Simulation summary

We ran TASK on near-interface oxygen vacancy in a-Al2O3/a-In3GaZn2O8 (2.2 Å into the amorphous Al2O3 from interface 1) (remark: one site in one model; one charge is only metastable; a nearby site is lower; a lower state of another sort isn't counted; a lower structure may be missing; the same calculation in HSE06 missed its lab check) and found that its thermodynamic transition level ε(+2/+1) relative to the valence band maximum of amorphous In3GaZn2O8 is 2.58 eV and its thermodynamic transition level ε(+2/0) relative to the valence band maximum of amorphous In3GaZn2O8 is 2.24 eV.

We ran r2SCAN on Ge on In's site with added H near the interface of amorphous HfO2 on amorphous In3GaZn2O8 (3.3 Å into the amorphous In3GaZn2O8 from interface 1) (remark: one site in one model; one charge is only metastable; the glass itself may hold the carrier; its depth differs with its charge; the same calculation in HSE06 missed its lab check) and found that its thermodynamic transition level ε(+2/+1) relative to the valence band maximum of amorphous In3GaZn2O8 is 2.08 eV and its thermodynamic transition level ε(+2/0) relative to the valence band maximum of amorphous In3GaZn2O8 is 1.44 eV.